Computed values

When the reaction Ni(PF3)4(g) + 3/2 AlH(CH3)2(g) → NiAl(s) + 1/2 Al(CH3)3(g) + 4 PF3(g) + 3/2 CH4(g) is calculated with r2SCAN+rVV10//rev-vdW-DF2 (remark: this method missed its lab check, putting depositions too far uphill), the ZPE-uncorrected reaction energy (electronic energies only) is -0.54 eV, the Gibbs free energy change at 200 °C for gaseous reactants and products each at 1 bar is -2.87 eV, the Gibbs free energy change at 300 °C for gaseous reactants and products each at 1 bar is -3.34 eV and the Gibbs free energy change at 400 °C for gaseous reactants and products each at 1 bar is -3.79 eV.